Calculated properties

encounter complex for gas-phase conversion of Sn(C2H5)2(CH3)2 and Zn(C2H5)2 into Sn(C2H5)3(CH3) and Zn(C2H5)(CH3) by ligand exchange, spin multiplicity 1 / ωB97X-D3(BJ) / r(Zn–C) for the bond made in the reaction: 3.07 Å / bond order (Mayer) of the Zn–C bond formed on going from reactants to products: 0.05
encounter complex for gas-phase conversion of In(C2H5)2(CH3) and Zn(C2H5)2 into In(C2H5)3 and Zn(C2H5)(CH3) by ligand exchange, spin multiplicity 1 / ωB97X-D3(BJ) / r(Zn–C) for the bond made in the reaction: 3.00 Å / bond order (Mayer) of the Zn–C bond formed on going from reactants to products: 0.07